the reaction 4/3 CoAl(s) + CoCp(CO)2(g) → 2/3 Al2O3(s) + 7/3 Co(s) + 23/4 C(s) + 5/4 CH4(g) by r2SCAN+rVV10//rev-vdW-DF2 (remark: this method missed its lab check, putting depositions too far uphill) => reaction energy without zero-point or thermal corrections -9.39 eV, Gibbs free energy of reaction at 200 °C and 1 bar partial pressure of each gas -8.90 eV, Gibbs free energy of reaction at 300 °C and 1 bar partial pressure of each gas -8.80 eV, Gibbs free energy of reaction at 400 °C and 1 bar partial pressure of each gas -8.69 eV
zincblende InP [F-43m], Si_i by r2SCAN+rVV10 with HSE06 band edges (remark: a lower state may be missing; the guest may have taken a host atom's site) => (2+/0) defect level above the top of the valence band 1.22 eV, (2+/0) defect level below the bottom of the conduction band 0.19 eV
BN [F-43m], coherent twin boundary on (111), a rotation twin, under 2% compressive biaxial strain in the plane by PBEsol on r2SCAN geometries (remark: not checked against measurements) => fault energy per unit area 47.8 mJ/m²
reaction Ru(PhEt)(chd)* → Ru(PhEt)* + chd* on Ru(0001), PhEt: ethylbenzene, chd: 1,3-cyclohexadiene by RPBE//rev-vdW-DF2 (remark: the path may rise further; only an estimate, as no saddle converged) => transition-state energy referenced to the vapour-phase reactant 2.09 eV